Calculated properties

Compound; Case; Functional; Remark; O 1s binding energy (referenced to the vacuum level of the adsorbate-free surface, calibrated to one measured line) [eV]; O 1s core-level shift with respect to the substrate line [eV]
amorphous SiO2 with 4.1 OH per nm²; "surface O atom (bonded to Si, and to Hf of the adsorbate; 0.5 Å below the adsorbate-free surface's top heavy atom; one of 3 alike) beside the adsorbed product of the step O-H* + (O)2HfCl2* → (O)3HfCl* + HCl (earlier: HfCl4 binds at O-H and loses Cl as HCl, then the grafted group loses Cl as HCl to another O-H), coverage 0.69 per nm²"; HSE06 ΔSCF on r2SCAN+rVV10 geometries; "its lab check passed, but had no case like this; one small patch, and a learned potential made the glass; the surface is metastable, as it has a lower form; the product may have lower forms"; 537.44; -0.73
hydroxylated m-HfO2(-111) with terminal and bridging OH coverages of 2.3 and 2.3 nm⁻²; "surface O atom (bonded to 3 Hf, and to Si of the adsorbate; 1.3 Å below the adsorbate-free surface's top heavy atom) beside the adsorbed product of the step O-H* + Si(OEt)4 → O-Si(OEt)3* + EtOH, adsorbed at an areal density of 0.76/nm²"; PBEsol ΔSCF on r2SCAN+rVV10 geometries; "its lab check passed, but had no case like this; the product may have lower forms"; 535.55; 0.20